First-principles data

At the AMSET (on r²SCAN's bands) level, tetragonal HfOS (P4/nmm, no. 129) (wavelength: 355, thickness: 2000, diameter: 80, bias: 5, gap: HSE06, bands: semilocal) shows a mobility of electrons in the photodiode of 151.9 cm²/(V s) and a mobility of holes in the photodiode of 99.4 cm²/(V s).
At the DFT-r2SCAN level, tetragonal Na2O5Si2 (I4_1, no. 80) shows an energy above competing phases of 38 meV/atom.
According to DFT-r2SCAN, rhombohedral BCrO3 (R-3c, no. 167) has a formation energy of -2.5 eV per atom.
According to r²SCAN+rVV10, trigonal Li2SiSrTe4 (P3_121, no. 152) has a volume of 31 Å³ per atom.